Computed values

β-Si3N4(0001) with 6.0 F and 6.0 NH per nm², O atom (in C4H12HfO4; bonded to C and Hf; accepting an H bond from N) of reacted Hf(OMe)4 (turned into C4H12FHfO4 (with F from the slab, on Si)), coverage 0.67 per nm² | r2SCAN+rVV10 (remark: other products may be lower) | interatomic distance between bonded O and C atoms: 1.40 angstrom | interatomic distance between bonded O and Hf atoms: 1.91 angstrom | r(H···A) as hydrogen-bond acceptor from N–H: 2.11 angstrom | vertical distance above the highest heavy atom of the adsorbate-free surface: 1.6 angstrom
dried amorphous SiO2 substrate with exposed, strained silicon sites and 1.4 × 10¹⁴ free OH groups per cm², O atom (in C2F3O2; bonded to C, and to Si of the surface) of reacted CF3COOH (split into C2F3O2 (on Si) and H (on O)), coverage 0.69 per nm² | r2SCAN+rVV10 (remark: one small patch, and a learned potential made the glass; the surface is metastable, as it has a lower form; other products may be lower) | interatomic distance between bonded O and C atoms: 1.33 angstrom | interatomic distance of the O-Si bond (adsorbate to substrate): 1.67 angstrom | vertical distance above the highest heavy atom of the adsorbate-free surface: 0.5 angstrom